TiO2 (P3121) by PBE+U -> mean electron mass 1.43 m_e; vs measured: TiO2 (anatase, I41/amd): electron mass 1 m_e (approximate)
trigonal ordered LuIn0.5Ga0.5O3 (P-3m1), in the Sc2InGaO6 lattice by mBJ -> mean electron mass 0.40 m_e
GeSc2Te4, atomically thin sheet, uniaxial strain εxx = +0.8%, x ∥ shortest lattice vector by PBEsol (remark: doubtful) -> mean electron mass 1.41 m_e
rhombohedral ordered InSe0.5S0.5 (R3m) by LDA (remark: doubtful: the gap is so narrow that the bands may be inverted) -> mean electron mass 0.07 m_e
orthorhombic ordered AlP0.75As0.25 (Amm2) by PBEsol -> mean electron mass 0.30 m_e
tetragonal Ba2TiSnO6 (P4/mmm), under 8 GPa pressure by LAK (remark: doubtful) -> mean electron mass 2.92 m_e
cubic HfSiO4 (hafnium orthosilicate) (F-43m) by r2SCAN -> mean electron mass 0.64 m_e
orthorhombic ScNbO4 (scandium orthoniobate) (Cmmm), shear strain of +6.75% between the [001] and [100] directions by PBEsol -> mean electron mass 0.83 m_e
orthorhombic NaMgF3 (sodium magnesium trifluoride) (Pnma), +4.5% uniaxial deformation along [100], cell otherwise fixed by r2SCAN -> mean electron mass 0.55 m_e
rhombohedral Cs2LiLuCl6 (R-3m), [11-20] axis strained uniaxially by +2.4% by PBE -> mean electron mass 1.25 m_e
ZnSn3O4 (P4mm), at 0.5 GPa by LDA (remark: doubtful) -> mean electron mass 0.41 m_e
triclinic ordered Hf0.5Zr0.5Cl4 (P-1) by optB88-vdW (remark: doubtful) -> mean electron mass 5.14 m_e
trigonal ordered K0.5Na0.5Cl (P-3m1), +1.5% biaxial (0001) strain at constant perpendicular cell length by LDA -> mean electron mass 0.40 m_e
10H-zinc(II) sulfide, +0.8% equibiaxial strain in (0001) by PBE -> mean electron mass 0.17 m_e; vs measured: unstrained ZnS (phase not stated): electron mass 0.28 m_e (at Γ)
GaSbCl3I3 (P3) by RPBE+D3 -> mean electron mass 0.83 m_e
rhombohedral ordered MgZr0.5Hf0.5S3 (R3) by PBE -> mean electron mass 0.99 m_e
NbOCl3 (P42/mnm) by LDA -> mean electron mass 0.98 m_e
trigonal ordered In0.25Ga0.25Al0.5N (P3m1) by PBE -> mean electron mass 0.24 m_e
BC8 carbon, +1.2% equibiaxial strain in (110) by r2SCAN -> mean electron mass 0.40 m_e; vs measured: unstrained C (diamond, Fd-3m): electron mass 0.386 m_e (single crystal, conductivity, time-resolved cyclotron resonance)
monoclinic ordered In0.625Ga0.375Se (C2) by SCAN -> mean electron mass 0.32 m_e
monoclinic ordered Mg2Cd0.5Zn0.5As2 (Pm) by GLLB-SC -> mean electron mass 0.08 m_e
monoclinic Fe2GeS2Se (Pc), [001] axis strained uniaxially by -0.8% by AM05 -> mean electron mass 1.12 m_e
monoclinic Na4FeO3 (Cc), [001] axis strained uniaxially by +2% by PBEsol -> mean electron mass 0.45 m_e
orthorhombic Bi2Se3 (bismuth triselenide) (Pnma), under 3 GPa pressure by PBEsol -> mean electron mass 0.30 m_e; vs measured: Bi2Se3 (R-3m) at ambient pressure: electron mass 0.16 m_e (density-of-states, from transport, extrapolated to band edge)
monoclinic ordered AlTa0.5Nb0.5O4 (C2) by PBEsol -> mean electron mass 3.06 m_e
h-boron nitride, shear strain of +3.38% between the [11-20] and [1-100] directions by GFN1-xTB (tight binding) -> mean electron mass 0.72 m_e
2H-AlCuO2, under 3 GPa pressure by PBE -> mean electron mass 0.66 m_e
SbSBr (Pnma), on the lattice of SbSI by r²SCAN+D3(BJ) -> mean electron mass 0.48 m_e
tetragonal ordered Sn0.25Si0.75Se2 (P-4) by PBEsol -> mean electron mass 0.41 m_e
hexagonal ordered W0.5Mo0.5Se2 (P-6m2), -1% equibiaxial strain in (0001) by GLLB-SC -> mean electron mass 0.47 m_e
InAl2F9 (P4/mmm), at 6 GPa by mBJ -> mean electron mass 0.78 m_e
orthorhombic ordered In0.5Al0.5BP2 (Amm2) by PBEsol (remark: doubtful: the k-points may have missed a band edge, or a crossing of bands) -> mean electron mass 0.51 m_e